encounter complex of WCl5 and (CH3)3CNH2 in the gas-phase protolysis yielding W((CH3)3CNH)Cl4 and HCl, S = 1/2; ωB97X-D3(BJ); H–Cl distance (bond formed in the reaction): 2.67 Å; Mayer bond order of the new H–Cl bond made by the reaction: 0.00
gas-phase electron–ClNO2 collision process yielding the NO2⁺ fragment ion, a neutral Cl atom and 2 free electrons; B2GP-PLYP-D3(BJ)//ωB97X-D3(BJ) (remark: not checked against measurements); reaction threshold energy from thermochemistry at 0 K: 10.84 eV
gas-phase dissociation Ir(MeCp)(C2H4)2⁺ → Ir(C2H4)2⁺ + MeCp; ωB97M-V//ωB97X-D3(BJ) (remark: not checked against measurements; a ground state's spin is unsure); 0 K dissociation energy: 4.47 eV
reaction MoCp2Cl2* + BH2* → MoCp2Cl* + BH2Cl* on Mo(110); harmonic transition-state theory on r2SCAN+rVV10//rev-vdW-DF2 (remark: the same calculation in rev-vdW-DF2 missed its lab check on barriers; the barrier may be far too high, as the path may not begin at the reactant's lowest pose); log10 of the site-normalized forward rate constant in s⁻¹ at unit coverages, 200 °C: -7.0; log10 of the site-normalized forward rate constant in s⁻¹ at unit coverages, 300 °C: -3.6; log10 of the site-normalized forward rate constant in s⁻¹ at unit coverages, 400 °C: -1.1; log10(k_rev/s⁻¹) at 300 °C, per site at unit coverages: -23.6
aqueous equilibrium [MoO(OH)4]⁻ + Cl⁻ + H⁺ ⇌ [MoOCl(OH)3(H2O)]⁻; ωB97M-V/SMD//B3LYP-D4 with 12 explicit outer waters (remark: not checked against measurements, and ωB97M-V/SMD's mean absolute error on binding constants is 1.8 log units); base-10 logarithm of the equilibrium constant at 25 °C: 2.0; standard Gibbs free energy of reaction at 25 °C: -11.5 kJ mol⁻¹
α-ThSi2-type lanthanum disilicide (I4_1/amd), monocrystalline with (001) top facet, current flow along [100], zero surface specularity; r2SCAN + a Boltzmann size-effect model (remark: not checked against measurements; its bulk resistivity comes from a calculation that missed its lab check); thin-film resistivity at 295 K and 5 nm thickness: 33.8 μΩ·cm; thin-film resistivity at 295 K and 10 nm thickness: 28.1 μΩ·cm; thin-film resistivity at 295 K and 20 nm thickness: 25.0 μΩ·cm
the gas-phase reaction LaF3 → LaF2 + F; CCSD(T)//PBE0-D3(BJ) (remark: not checked against measurements); enthalpy of bond dissociation at 298 K: 640.9 kJ mol⁻¹
clean Cu(111), reaction Hf(NMe2)4 → C8H23HfN4* + H* (by C-H scission; Hf(NMe2)4 = tetrakis(dimethylamido)hafnium) at a full inhibitor layer of CF3COOH (bound by CF3COOH → C2O2F3* + ½ H2; 6.1 per nm²), at a gas pressure of 10 Pa, in a 1.48 nm² simulation cell; transition-state theory on rev-vdW-DF2//r2SCAN+rVV10 (remark: not checked against measurements; a higher saddle may lie on the way; a product has no bond to the surface, and might desorb; a surface atom is drawn up, over an unknown barrier; an unconfirmed saddle; the adsorbed precursor is ionized, so this holds only at about one per cell; the inhibitors move aside, over an unknown barrier; with estimated vibrations); log10(r_net / s⁻¹) per site at 150 °C, competing reactions neglected: -34.2; log10(r_net / s⁻¹) per site at 250 °C, competing reactions neglected: -28.7; log10(r_net / s⁻¹) per site at 350 °C, competing reactions neglected: -24.9
the gas-phase ligand exchange Pt(CH3)2(CO)2 + BH3 → PtH(CH3)(CO)2 + BH2CH3; PBE0-D3(BJ)//ωB97X-D3(BJ) (remark: not checked against measurements); ΔH of reaction at 298 K: -60.9 kJ mol⁻¹
Hf2Cd (I4/mmm), r2SCAN-relaxed structure; HSE06 + Boltzmann transport with a constant mean free path (remark: not checked against measurements); orbital MR (B ⊥ I, Bλ = 100 T nm, three-axis average): 2.0 %; orbital MR (B ⊥ I, Bλ = 1000 T nm, three-axis average): 71 %; longitudinal orbital MR ratio [ρ(B) − ρ(0)]/ρ(0) at Bℓ = 100 T nm, three-axis mean: 1.0 %; longitudinal orbital MR ratio [ρ(B) − ρ(0)]/ρ(0) at Bℓ = 1000 T nm, three-axis mean: 17 %
TiOsP (P-62m), r2SCAN-relaxed structure; r2SCAN + Boltzmann transport with a constant mean free path (remark: not checked against measurements); orbital MR (B ⊥ I, Bλ = 100 T nm, three-axis average): 2.2 %; orbital MR (B ⊥ I, Bλ = 1000 T nm, three-axis average): 58 %; longitudinal orbital MR ratio [ρ(B) − ρ(0)]/ρ(0) at Bℓ = 100 T nm, three-axis mean: 1.1 %; longitudinal orbital MR ratio [ρ(B) − ρ(0)]/ρ(0) at Bℓ = 1000 T nm, three-axis mean: 27 %
monoclinic zirconia, W interstitial; HSE06 (remark: a lower state may be missing; spin-orbit coupling matters here, and is left out; less sure for a partly filled d or f shell; a charge may not be stable; the host's gap may be too narrow; this method missed its lab check); (+5/+4) thermodynamic transition level above the valence band edge: 2.19 eV; (+5/+4) thermodynamic transition level below the conduction band edge: 3.08 eV; (+4/+3) thermodynamic transition level above the valence band edge: 2.37 eV; (+4/+3) thermodynamic transition level below the conduction band edge: 2.90 eV
GaI + O⁻ channel of DEA to gaseous GaOI; r2SCAN-D4//ωB97X-D3(BJ) (remark: not checked against measurements); reaction threshold energy from thermochemistry at 0 K: 1.93 eV
low-density amorphous InGaZnO4 (5.53 g/cm³), In atom (bonded to 5 O; 2.86 Å from the defect) at an O vacancy holding two H (charge +2; as one H on metal and a hydroxyl; the missing O was bonded to 2 In, 1 Ga and 1 Zn; nearest metals Ga at 1.7 Å, Zn at 2.0 Å, In at 2.6 Å, In at 2.9 Å and Ga at 3.1 Å); HSE06 on r2SCAN geometries (remark: such values missed their lab check, which had only other elements; a learned potential made the glass); ¹¹⁵In NMR quadrupolar coupling parameter C_Q: 217 MHz
Zr at the Cu(111)/β-Si3N4(0001) coincidence interface, 1 solute per 0.50 nm², 9:1 surface unit cell match, twist angle 0°, Si3N4 strain -0.3% and -0.3%; RPBE (remark: not checked against measurements; an idealized interface, with no sites tried inside the Si3N4); energy change on moving the solute from a substitutional site in bulk Cu to the most stable segregation site: -1.29 eV
hydrolytic cleavage of the silicon–oxygen bond of the SiO2 model compound Si(OH)F2-OSiH3 facilitated by aqueous HF, 3 extra explicit H2O, [etchant] = 1 M, associative pathway; ωB97M-V/SMD//B3LYP-D4 (remark: this method missed its lab check); electronic complexation energy (reactant complex minus separated reactants): -35.0 kJ mol⁻¹; electronic energy of the Si–O bond-forming first transition state with respect to the separated reactants: -28.0 kJ mol⁻¹; electronic energy change from the separated reactants to the first intermediate (adduct): -42.5 kJ mol⁻¹; electronic energy of the second transition state (3 hydrogen transfers) with respect to the isolated reactants: -15.0 kJ mol⁻¹; electronic energy of the adduct intermediate IM2 with respect to the separated reactants: -30.3 kJ mol⁻¹; ΔE_el of the H-transfer transition state TS3 vs. separated reactants: -13.8 kJ mol⁻¹